We ran DFT (LDA) on orthorhombic Cr-Pd-Ag-Au compound Cr₂Pd₂AgAu₃ (space group Fmmm) (remark: doubtful: it includes the strain energy of another functional's geometry) and found that its formation energy is 0.12 eV per atom.

When a Ta-on-Sc substitution in zircon scandium vanadate (1 out of 6) is calculated with DFT-r2SCAN, the substitution energy is 3.31 eV.